Simulation summary

[PBEsol on HSE06 geometries] m-ZrO₂, oxygen divacancy, charge -1, spin 1/2, on the O site with 4 Zr at a mean 2.21 Å and the O site with 4 Zr at a mean 2.21 Å, about Ci symmetry, nucleus: Zr with 7 O at 2.03 to 2.29 Å, 3.93 Å from the atom with the most spin, mean of 2 alike (remark: hardly checked against measurements for such a metal; much of the isotropic part may be the PAW potential's error; the isotropic part is numerically unsure by about 3 MHz; the orbital term is left out, and may be large; the isotropic part lacks core polarization): isotropic ⁹¹Zr hyperfine coupling a = -3.12 MHz
[PBEsol on HSE06 geometries] HfZrO₄ in Pc, substitutional silicon on the hafnium site, polar orthorhombic phase, Hf and Zr in alternate (001) planes, charge +1, spin 1/2, about C1 symmetry, nucleus: Zr with 7 O at 2.03 to 2.27 Å, 3.73 Å from the atom with the most spin (remark: the isotropic part is numerically unsure by about 3 MHz; the isotropic part lacks core polarization): isotropic ⁹¹Zr hyperfine coupling a = 2.38 MHz
[PBEsol on HSE06 geometries] zircon-type ZrSiO₄, zirconium-site vacancy, charge -3, spin 1/2, about Cs symmetry, nucleus: Zr with 8 O at 2.10 to 2.31 Å, 4.22 Å from the atom with the most spin (remark: this charge is never the stable one; the state is in doubt; the isotropic part is numerically unsure by about 3 MHz; the isotropic part lacks core polarization): isotropic ⁹¹Zr hyperfine coupling a = 1.06 MHz
[DD-PBE0 on HSE06 geometries] Si-I, zirconium at an interstitial site, charge +1, spin 3/2, about Td symmetry, nucleus: Zr with 10 Si at 2.52 to 2.81 Å, part of the defect and with the most spin (remark: hardly checked against measurements for such a metal; much of the isotropic part may be the PAW potential's error; the isotropic part is numerically unsure by about 3 MHz; the orbital term is left out, and may be large; the isotropic part lacks core polarization): isotropic ⁹¹Zr hyperfine coupling a = 23.9 MHz